Simulation summary

r²SCAN gives Pt5CaAs [P4/mmm] a colour CIELAB (L*) of 82, a colour CIELAB (a*) of -1, a colour CIELAB (b*) of 0.00 and a colour CIELAB (C*) of 1.

r²SCAN predicts that NbSn [Cmcm] has a volume of 20.6 Å³ per atom.

r2SCAN+U predicts that MoCrAcO6 [P312] has a mean electron mass of 2.50 electron masses.

r2SCAN+rVV10 predicts that NpSc2Cs3Te6 [C2/m] has an electron density of states mass of 1.1 m_e, an effective density of conduction states at 300 K of 2.9e+19 per cm³, a distance to the next conduction band of its spin of 0.03 eV, a hole mass of 1.3 m_e, a hole density of states mass of 1.4 m_e and an effective density of valence states at 300 K of 3.9e+19 per cm³.

r²SCAN predicts that Ag3Pd2Y [P6/mmm] has a mean Bader charge (Y) of 1.83 e, a mean Bader charge (Pd) of -0.62 e and a mean Bader charge (Ag) of -0.20 e.

r²SCAN gives Cr4AuSe8 [F-43m] a states at the Fermi level of 0.46 per eV per atom.

r2SCAN+rVV10 gives HgCaRb2Br6 [P2_1/c] a mean Bader basin volume (Rb) of 28.6 Å³, a mean Bader basin volume (Ca) of 13.6 Å³, a mean Bader basin volume (Hg) of 20.8 Å³ and a mean Bader basin volume (Br) of 39.9 Å³.

r²SCAN predicts that MgY6La2 [Pnnm] has a states at the Fermi level per eV per atom of its element (La 5d) of 0.92, a states at the Fermi level per eV per atom of its element (La 4f) of 0.12 and a states at the Fermi level per eV per atom of its element (Y 4d) of 0.97.

r2SCAN+U gives FeTe2O5 [Pna2_1] an energy of formation of -1.27 eV per atom.

r2SCAN+rVV10 gives Ba2SbI [R-3m] a quadrupole coupling size (Sb) of 64.0 MHz, a highest NQR line (Sb) of 19.2 MHz, a field gradient Vzz (I) of -4.30 ×10²¹ V/m², a field gradient's asymmetry (I) of 0.00, a quadrupole coupling size (I) of 71.5 MHz and a highest NQR line (I) of 21.4 MHz.

r²SCAN gives Au8In2Al [C2/m] an interband ε2 (0.5 eV) of 139, an interband ε2 (0.75 eV) of 80, an interband ε2 (1 eV) of 48, an interband ε2 (1.25 eV) of 30, an interband ε2 (1.5 eV) of 21 and an interband ε2 (2 eV) of 11.

r²SCAN predicts that Ta3CoS6 [P6_322] has a field gradient Vzz (Co) of 4.66 ×10²¹ V/m², a field gradient's asymmetry (Co) of 0.05, a quadrupole coupling size (Co) of 47.3 MHz, a highest NQR line (Co) of 10.1 MHz, a field gradient Vzz (S) of 3.23 ×10²¹ V/m² and a field gradient's asymmetry (S) of 0.44.

r²SCAN gives Sc4Y [I4/mmm] an electrons per atom (filled shells, Y 4d) of 2.3, a band centre from the Fermi level (filled shells, Y 4d) of -0.94 eV, an electrons per atom (filled shells, Sc 3d) of 1.8 and a band centre from the Fermi level (filled shells, Sc 3d) of -0.87 eV.

r²SCAN gives TiYGe [I4/mmm] a shear modulus of 60.5 GPa, a Young's modulus of 148 GPa, a Poisson ratio of 0.23, a density of 5.47 g/cm³, a hydrostatic bulk modulus of 90.2 GPa and a universal anisotropy index of 0.46.

r²SCAN gives Ag3Pd12Sb [P4/mmm] a net moment of 0.05 μB per atom.

r²SCAN predicts that Fe2NiRh [I4/mmm] has an absorption of a small sphere in water (400 to 700 nm) of 11 μm²/μm³ and an absorption of a small sphere in water (700 to 1350 nm) of 4.9 μm²/μm³.